wurtzite aluminum nitride, complex of Hf on the Al site and O on the N site (Hf_Al–O_N), defect charge -2, C1 point symmetry
functional: PBEsol at r2SCAN's lattice
minimum O-Al bond distance at the defect in the 72-site cell with one k-point: 1.794 Å